The point defect Tiᵢ in baddeleyite-type hafnia (charge +4, atom: Hf with 7 O at 1.96 to 2.38 Å and 1 Ti at 2.62 Å, 2.6 Å from the defect) was studied in HSE06 ΔSCF on r2SCAN geometries (remark: such values missed their lab check, which had only other elements; the frozen core may make Hf's shifts 10 to 20% too large), where its core-level Hf 4f binding-energy shift (relative to the perfect crystal) equals 1.00 eV.

The point defect Ir(Ga) in gallium nitride (overall spin moment 2 μB when the defect charge is 0, 3 μB when it is -1) was studied in hybrid DFT (HSE06) (remark: such values missed their lab check), where its relaxation energy (charge 0, from the geometry of charge -1) equals 0.66 eV, its Huang Rhys factor (charge 0, from the geometry of charge -1) equals 21, its effective phonon energy (charge 0, along the 0/-1 configuration coordinate) equals 27 meV, its relaxation energy (charge -1, from the geometry of charge 0) equals 0.66 eV, its Huang Rhys factor (charge -1, from the geometry of charge 0) equals 21 and its effective phonon energy (charge -1, along the 0/-1 configuration coordinate) equals 26 meV.

The reaction Ge-O + H2 → Ge-H + H-O of one molecule with one Ge-O bond in amorphous GeO₂ network (at one 1.77 Å bond selected for low transition-state and product energies, attacked Ge coordinated by 4 O, leaving O by 2 Ge, Ge–O–Ge angle 114°) was studied in transition-state theory on r2SCAN+rVV10 (remark: not checked against measurements; a learned potential made the glass; reducing the cations instead may be far more favourable; no tunnelling or back reaction), where its log10 of the prefactor in s⁻¹ (including the zero-point term, 900 °C) equals 12.2.

Within ωB97M-V//r2SCAN+rVV10, H2 adsorbed on amorphous SiO2 with 4.1 OH per nm², carrying the product of Mo(CO)6 → Mo(CO)5* + CO (1.45 nm² cell) (remark: not checked against measurements; one patch of a glass that a learned potential made; the slab has a lower form) is found to have a molecular adsorption energy (negative if bound) of -0.05 eV.

The reaction Ru(tmm)(CO)3 → Ru(tmm)(CO)2* + CO* (Ru(tmm)(CO)3 = tricarbonyl(trimethylenemethane)ruthenium) at a full inhibitor layer of aniline (bound by aniline → C6H6N* + ½ H2; 5.4 per nm²) on clean Cu(111) surface (at a gas pressure of 10 Pa, in a 1.48 nm² simulation cell) was studied in transition-state theory on r2SCAN+rVV10 (remark: not checked against measurements; a higher saddle may lie on the way; a surface atom is drawn up, over an unknown barrier; an unconfirmed saddle; with estimated vibrations), where its Arrhenius activation energy of the reaction from the adsorbed state (250 °C) equals 2.33 eV, its log10 of the prefactor of the reaction from the adsorbed state in s⁻¹ (250 °C) equals 13.0, its log10 of the rate constant of the reaction from the adsorbed state in s⁻¹ (250 °C) equals -9.4, its log10 of the reverse rate constant in s⁻¹ (250 °C) equals 10.8 and its log10 of the forward rate per site in s⁻¹, ignoring the reverse reaction (250 °C) equals -20.3.

A Ga atom (with a share of the trapped electrons; neighbours O at 1.84, 1.87 and 1.93 Å; nearest metal Ga at 2.37 Å; 5.21 Å from the defect) at an O vacancy holding one H (charge -1; as H on metal; the missing O was bonded to 1 Ga and 3 Zn; nearest metals Ga at 1.8 Å, Zn at 1.9 Å, Zn at 2.2 Å, Zn at 2.6 Å and Zn at 3.3 Å) in amorphous In-Ga-Zn oxide (In:Ga:Zn = 1:3:6) was studied in LAK on r2SCAN geometries (remark: such values missed their lab check; a learned potential made the glass; metals trap two of the electrons, and in HSE06 such forms are almost never as stable as charge +1; the sign means little, as η is near 1), where its quadrupole coupling C_Q of ⁷¹Ga equals -18.1 MHz and its field-gradient asymmetry η equals 0.98.

Within PBE0-D3(BJ)//ωB97X-D3(BJ), the dissociative attachment of a free electron to TaCl₄(NC₄H₈) (gas phase, products TaCl₃(NC₄H₈)⁻ and Cl) (ligand: pyrrolidino) (remark: not checked against measurements; a ground state's spin is unsure) is found to have a thermochemical threshold energy at 0 K of 2.93 eV.

Within DFT (r2SCAN), an O atom (bonded to 2 Ga and 1 Zn; 2.18 Å from the defect) at interstitial H (charge +1; as a hydroxyl; nearest metals Ga at 2.5 Å, In at 2.6 Å, In at 2.8 Å, Zn at 2.8 Å and Ga at 2.8 Å) in amorphous InGaZnO4 (remark: not checked against measurements; a learned potential made the glass; without the cell's charged background, about 0.2 eV higher per unit of positive charge; with the core hole its sign may differ) is found to have an initial-state O 1s binding-energy shift (relative to its element's mean in the defect-free film) of 0.23 eV and an initial-state O 1s binding-energy shift (relative to the same atom without the defect) of 0.21 eV.